{"formula": "4H-SiC", "sg": "P63mc", "case": "Ir on C's site, 4H polytype, quasi-cubic (k) C site, charge +1, no free-carrier scattering, 1e20 defects/cm³, averaged over directions", "xc": "PBEsol (partly with r²SCAN force constants) + T-matrix and Boltzmann transport", "remark": "the same calculation in r2SCAN missed its lab check on dopants that give free carriers; the defect's scattering is probably a little low; from a small supercell, whose images affect the defect strongly", "lattice thermal conductivity at 300 K (with only the defect's force-constant change) [W/(m K)]": 220}
{"formula": "corundum (aluminium oxide)", "case": "substitutional Ge on the Al site, net charge +1 per defect, number density 1 x 10^20/cm^3, scattering by free charge carriers excluded", "xc": "r²SCAN + T-matrix and Boltzmann transport", "remark": "this method missed its lab check on dopants that give free carriers; the defect's scattering is probably a little low", "lattice thermal conductivity at 300 K (perpendicular to c) [W/(m K)]": 34.0, "lattice thermal conductivity at 300 K (along c) [W/(m K)]": 34.9}